Computed values

Within ωB97M-V//r²SCAN+rVV10, the etch step (*O)Si(CH3)3 + HF(g) + MeOH(g) → (*O)SiF(CH3)2 + CH3OH(g) + CH4(g) (HF replacing CH3, with MeOH as the proton's relay) on α-cristobalite SiO2(101) with 2.4 -OSi(CH3)3 nm⁻² and 2.4 OH nm⁻² (1.63 nm² cell) (remark: r2SCAN+rVV10 missed its lab check on barriers) is found to have a ΔE‡ relative to the adsorbed state of 2.31 eV, a saddle-point energy relative to the separated reactants of 1.08 eV and a barrier for the reverse step, starting from the adsorbed products of 3.76 eV.